Simulation summary

Calculations on AlH(CH3) adsorbed on Al/Rh-terminated RhAl(110) precovered with 3.0 CH2CHCH2 per nm² (1.01 nm² cell) with rev-vdW-DF2 yield a shortest bond from adsorbate Al to surface Rh of 2.39 Å, a shortest bond from adsorbate Al to surface Al of 2.94 Å, a shortest bond from adsorbate H to surface Rh of 1.67 Å, a Al-C bond length within the adsorbate of 1.97 Å, a C-H bond length within the adsorbate of 1.10 Å and a Al-H bond length within the adsorbate of 1.94 Å.